DFT results

Formula; Space group; Theory; Re(ε) at 633 nm; Imaginary permittivity ε″ at 633 nm
Mg5Pt6Sn; Cmmm; DFT (r2SCAN); -5.8; 14